Simulation summary

crystal; space group; case; method; remark; result
ZrTeS2; Pm, monoclinic; -; rev-vdW-DF2; -; formation enthalpy -1.10 eV atom⁻¹
AlCrRh4Ga2; P4/mmm; at 12 GPa; DFT-r2SCAN; -; magnetization M 0.00 μ_B/atom
Pt4NiAl2Si3; Amm2, orthorhombic; -; DFT-HSE06; doubtful: it includes the strain energy of another functional's geometry; formation enthalpy -0.59 eV atom⁻¹
NaBrI6; R-3m, rhombohedral; -; DFT-PBEsol; -; bulk modulus B0 14 GPa